{"compound": "Be2PN3", "space_group": "#36", "system": "N interstitial (N(i)), growth conditions most conducive to defect formation", "method": "r2SCAN with HSE06 band edges", "formation energy in the -2 charge state with the Fermi level at the valence band maximum [eV]": 16.20, "formation energy in the -3 charge state with the Fermi level at the valence band maximum [eV]": 21.14}